{"formula": "Rb2Mg8YLuSb8", "sg": "C2/m", "case": "+1% biaxial strain in the (001) plane", "xc": "PBEsol", "hole mass (harmonic mean over directions) [m_e]": 0.200, "energy relative to the unstrained cell [meV/atom]": 1.331, "mean in-plane stress, positive in tension [GPa]": 0.735}
{"formula": "KSr2AsCl2", "sg": "P-6m2, No. 187", "xc": "PBE+D3(BJ)", "hole mass (harmonic mean over directions) [m_e]": 0.943, "shear modulus (Hill average) [GPa]": 14.15, "Young's modulus (Hill average) [GPa]": 36.48, "elastic constant C11 [GPa]": 50.96, "elastic constant C12 [GPa]": 25.15}